Simulation summary

RPBE on r2SCAN geometries run on gallium phosphide in F-43m, P recoil, E_PKA = 13.1 eV, single run, coordination 4 Ga, 144-atom box, 0 K, recoil angle ≈3° to [100] and 52° to a PKA-to-neighbor bond vector, impact parameter b = 1.8 Å for Ga 4.2 Å ahead (remark: not checked against measurements) finished: total formation energy of the relaxed residual defects = 7.14 eV
RPBE on r2SCAN geometries run on silica, Si recoil, low-quartz structure, supercell of 180 atoms at 0 K, struck atom bound to 4 O and launched with 32.6 eV along [-0.41 0.18 0.24 -1], 51° from the vector to a bonded atom, O at forward distance 1.1 Å and lateral offset 1.2 Å, one simulation (remark: not checked against measurements) finished: total formation energy of the relaxed residual defects = 9.52 eV
r2SCAN molecular dynamics run on tungsten diselenide, Se recoil, 2H, bonded to 3 W, 150-atom periodic cell, 0 K, lattice optimised with r2SCAN+rVV10, four-index PKA direction [-0.18 -0.82 1 0.12], 50° from the closest bond, path 0.8 Å from the W atom lying 4.1 Å ahead (remark: not checked against measurements) finished: stored energy E_stored of the relaxed displacement damage from a primary knock-on atom of 51.4 eV = 6.88 eV
RPBE on r2SCAN geometries run on InGaZnO4, recoiling O atom, layered, Ga/Zn-ordered structure, axes b < a < c, bonded to 2 Ga and 2 Zn, 182-atom cell at 0 K, kicked along [-0.03 -1 -0.16], 44° from pointing at a bonded neighbour, on a line that passes 0.7 Å from the Ga atom 3.9 Å ahead, one trajectory after a recoil of 17.2 eV (remark: not checked against measurements) finished: total formation energy of the relaxed residual defects = 5.72 eV